[HSE06@PBE] AsHg3ISe4, nanosheet, under an in-plane biaxial strain of +0.5%: calculated smallest direct gap = 2.713 eV
[PBE] Cu2InGaO4 (P-3m1), +2.4% biaxial strain in the (0001) plane: calculated smallest direct gap = 0.739 eV
[GW (G0W0 from LDA)] HfO4Zr (P-4m2, no. 115), +2.4% biaxial strain parallel to (001): calculated smallest direct gap = 5.677 eV
[HSE06@PBE] Ge2O8PbSi (P3, no. 143): calculated smallest direct gap = 3.453 eV
[PBEsol0] LiO4Re (Fd-3m, no. 227): calculated smallest direct gap = 6.312 eV
[TASK] Cd2Hg2SeTe3 (Pmm2): calculated smallest direct gap = 0.615 eV
[HSE06@PBE] Hf2In2O7 (C2/m, no. 12): calculated smallest direct gap = 4.254 eV
[HSE06] CSi (P3m1, no. 156): calculated smallest direct gap = 3.964 eV [measured: CSi (cubic, F-43m): smallest direct gap 6.0 eV (300 K)]
[PBE] Ag2O3Te (C2/m, no. 12), [100] axis strained uniaxially by -2%: calculated smallest direct gap = 0.949 eV
[HSE06@PBE] Ge3N8Si2Sn (Pm, no. 6), +1.2% biaxial strain parallel to (001): calculated smallest direct gap = 3.717 eV
[PBEsol] Hf2S10SnZr2 (P-3m1, no. 164), +0.75% biaxial strain parallel to (0001): calculated smallest direct gap = 1.357 eV
[r2SCAN+D3(BJ)] O2SnZn (Imma, no. 74), under 4 GPa pressure: calculated smallest direct gap = 1.723 eV
[HSE06] Al2AsSb (P3m1, no. 156): calculated smallest direct gap = 0.973 eV
[PBE] GeN8Sn5 (Pm, no. 6) (remark: doubtful: the gap is so narrow that the bands may be crossed or inverted): calculated smallest direct gap = 0.140 eV
[HSE06@PBE] Ca3F8Mg (Cmmm, no. 65), -1% biaxial strain parallel to (010): calculated smallest direct gap = 8.772 eV
[PBEsol] BrCs3I2 (P4/mmm, no. 123): calculated smallest direct gap = 3.869 eV